Computed values

Formula & Space group & Case & Theory & Result \\
\hline
monoclinic KTlGeS3 & C2/m & - & r2SCAN+rVV10 & average Bader volume of K 22.2 Å³; average Bader volume of Tl 30.4 Å³; average Bader volume of Ge 12.8 Å³; average Bader volume of S 32.4 Å³ \\
tetragonal Sn4SbTe3 & I4/mmm & - & r2SCAN+rVV10 & ε_2^inter(3 eV) 12; ε_2^inter(5 eV) 2.4 \\
half-Heusler MnNiAs & - & - & r2SCAN & net magnetization 1.34 μ_B/atom \\
6H-Ba3InIr2O9 & - & - & r2SCAN & electronic DOS at the Fermi energy 0.26 per eV per atom \\
monoclinic Na2UTiS4 & P2/m & - & r2SCAN shifted to the HSE06 gap & long-wavelength refractive index 3.03; high-frequency dielectric constant ε_∞ 9.19; real part of the complex refractive index at 589 nm 2.19; double refraction at long wavelengths 1.185; birefringence Δn at 589 nm 0.351; E_onset (direct absorption, α = 1/μm) 1.20 eV \\
hexagonal Y3PdAgAuIn3 & P-6 & - & r2SCAN & nearest-neighbour Ag–In distance 2.82 Å; nearest-neighbour Pd–In distance 2.88 Å; nearest-neighbour Au–In distance 2.93 Å; nearest-neighbour Y–Pd distance 3.01 Å \\
SrCeTi2O6 & I-42m & - & HSE06 & theoretical spin-resolved band gap (one channel) 3.12 eV \\
tetragonal CoNiPt2 & P4/mmm & - & r2SCAN & Co local moment 2.22 μ_B; Ni local moment 1.00 μ_B; Pt local moment 0.40 μ_B \\
monoclinic Y5GeS5 & C2/m & - & r2SCAN & average Bader volume of Y 15.1 Å³; average Bader volume of Ge 32.8 Å³; average Bader volume of S 31.0 Å³ \\
CaCuScTeS2 & Cmcm & - & r2SCAN shifted to the HSE06 gap & long-wavelength refractive index 2.76; high-frequency dielectric constant ε_∞ 7.63; real part of the complex refractive index at 589 nm 3.23; double refraction at long wavelengths 0.215; birefringence Δn at 589 nm 0.637; E_onset (direct absorption, α = 1/μm) 2.00 eV \\
monoclinic Sr2MnPaS6 & P21/c & - & r2SCAN & Mn 3d orbital occupancy per atom 5.3; barycentre of the filled part of the Mn 3d band referenced to the Fermi energy -3.34 eV; Pa 6d orbital occupancy per atom 2.9; Pa 5f orbital occupancy per atom 1.7; barycentre of the filled part of the Pa 5f band referenced to the Fermi energy -1.61 eV; S 3p orbital occupancy per atom 4.8 \\
tetragonal RhPd4In5 & P4/mmm & - & r2SCAN & In 5p orbital occupancy per atom 2.1; barycentre of the filled part of the In 5p band referenced to the Fermi energy -3.99 eV \\
tetragonal Sr2Cu4BiAs3 & P-4m2 & - & r2SCAN & Sr 4d partial density of states at the Fermi level per eV per Sr atom 0.14; Cu 3d partial density of states at the Fermi level per eV per Cu atom 0.14; Bi 6s partial density of states at the Fermi level per eV per Bi atom 0.027; Bi 6p partial density of states at the Fermi level per eV per Bi atom 0.46; As 4s partial density of states at the Fermi level per eV per As atom 0.028; As 4p partial density of states at the Fermi level per eV per As atom 0.36 \\
orthorhombic C5H4ClNO & Fdd2 & - & r2SCAN+rVV10 & zz component of the O electric-field-gradient tensor in its principal axis system 14.7 ×10²¹ V/m²; η_Q(O) 0.46; abs(C_Q) for O 9.09 MHz; highest nuclear quadrupole resonance frequency of oxygen 2.63 MHz; zz component of the N electric-field-gradient tensor in its principal axis system -7.98 ×10²¹ V/m²; η_Q(N) 0.08 \\
orthorhombic Sr2GeS4 & Pnma & - & r2SCAN+rVV10 shifted to the HSE06 gap & long-wavelength refractive index 2.22; high-frequency dielectric constant ε_∞ 4.95; real part of the complex refractive index at 589 nm 2.31; double refraction at long wavelengths 0.051; birefringence Δn at 589 nm 0.067; Abbe value 18 \\
MnCoAl2 & I4/mmm & - & r2SCAN & zz component of the Mn electric-field-gradient tensor in its principal axis system 3.10 ×10²¹ V/m²; η_Q(Mn) 0.00; abs(C_Q) for Mn 24.7 MHz; highest nuclear quadrupole resonance frequency of manganese 7.42 MHz; zz component of the Co electric-field-gradient tensor in its principal axis system 7.00 ×10²¹ V/m²; η_Q(Co) 0.00 \\
monoclinic GeV3O9 & Cc & - & r2SCAN+U & width of the fully spin-polarized energy window below the VBM 2.11 eV; conduction band edge splitting ΔE_c between spin channels 0.28 eV \\
monoclinic YPd2F8 & C2/m & - & r2SCAN & average Bader volume of Y 12.6 Å³; average Bader volume of Pd 14.0 Å³; average Bader volume of F 14.9 Å³ \\
triclinic C20H18N4 & P-1 & - & r2SCAN+rVV10 & incompressibility 14 GPa \\
Au3GeSb2 & I4/mmm & 121Sb Mössbauer spectrum & r2SCAN & isomeric shift of Sb referred to InSb -1.48 mm/s; antimony nuclear quadrupole coupling e²Qq 2.43 mm/s; zz component of the Sb electric-field-gradient tensor in its principal axis system -5.54 ×10²¹ V/m²; η_Q(Sb) 0.03 \\
C6H8N4O2 & P21/c & - & r2SCAN+rVV10 & elastic stiffness C11 30.9 GPa; elastic stiffness C12 16.5 GPa; elastic stiffness C13 21.0 GPa; elastic stiffness C22 66.0 GPa; elastic stiffness C23 23.6 GPa; elastic stiffness C33 83.4 GPa \\
BaIr4In6 & I-42m & - & r2SCAN & theoretical electronic band gap E_g with SOC included 0.00 eV \\
C4H6CoO6 & P21/c & - & r2SCAN+U+rVV10 shifted to the HSE06 gap & E_onset (direct absorption, α = 1/μm) 5.82 eV; theoretical absorption threshold measured from the band-gap energy 1.06 eV; E_onset (direct absorption, α = 10/μm) 6.03 eV; direct absorption coefficient at 589 nm 0.00 per μm; ideal solar cell efficiency for a 0.5 μm thick absorber with direct absorption only 0.0 % \\
trigonal K3Li2RuF9 & P-3m1 & - & r2SCAN & hole effective mass in the ab plane 18 m0 \\